Computed values

Within vdW-DF-C09, SrCaZr2O6 (space group I-42m) (remark: doubtful: it includes the strain energy of another functional's geometry) is found to have an energy relative to the composition-weighted average of SrZrO3 and CaZrO3 in their I4/mcm forms of -1.349 meV atom⁻¹.